DFT results

- third transition state of HF2⁻ attack on the silicon nitride model cluster Si(NH2)2(OH)-NHSiH3 in aqueous solution (Si–N cleavage pathway), 6 further explicit waters, etchant at 1 mol/L, associative path; at this point: Si-N breaks: ωB97M-V/SMD//B3LYP-D4 Wiberg bond index (WBI) for the Si-N bond to the departing group 0.18, central Si atomic charge (IAO) 1.82 e, q_IAO(leaving N) -0.97 e
- first intermediate in the aqueous cleavage of the Si-N bond of Si(SiH3)2(NH2)-NHSiH3 (a cluster model of silicon-rich nitride) by F⁻, 3 further explicit waters, etchant at 1 mol/L, associative path; at this point: adduct: ωB97M-V/SMD//B3LYP-D4 Wiberg bond index (WBI) for the Si-N bond to the departing group 0.73, central Si atomic charge (IAO) 1.11 e, q_IAO(leaving N) -1.14 e, Wiberg bond index of the newly formed Si–F bond 0.34
- the first intermediate in the aqueous cleavage of the Si-N bond of Si(OSiH3)3-NHSiH3 (a cluster model of silicon oxynitride) by F⁻ with NH4⁺, 3 further explicit waters, etchant at 1 mol/L, its parts already together, associative path; at this point: adduct: ωB97M-V/SMD//B3LYP-D4 Wiberg bond index (WBI) for the Si-N bond to the departing group 0.73, central Si atomic charge (IAO) 1.84 e, q_IAO(leaving N) -1.16 e, Wiberg bond index of the newly formed Si–F bond 0.42
- first intermediate in the aqueous cleavage of the Si-N bond of Si(NHSiH3)F2-NHSiH3 (a cluster model of silicon nitride) by HO2⁻ (keeping its O-O bond), 3 further explicit waters, etchant at 1 mol/L, associative path; at this point: adduct: ωB97M-V/SMD//B3LYP-D4 Wiberg bond index (WBI) for the Si-N bond to the departing group 0.75, central Si atomic charge (IAO) 1.85 e, q_IAO(leaving N) -1.19 e, Wiberg bond index of the newly formed Si–O bond 0.60